Simulation summary

| compound | symmetry | functional | depth of the opposite-spin VBM below the overall VBM [eV] | fully spin-polarised energy range at the bottom of the conduction band [eV] |
|---|---|---|---|---|
| RbMnF4 | P21/c | r2SCAN+U | 2.31 | 1.78 |
| Cs<sub>2</sub>VF<sub>6</sub> | Immm, orthorhombic | r2SCAN+U | 2.78 | 0.72 |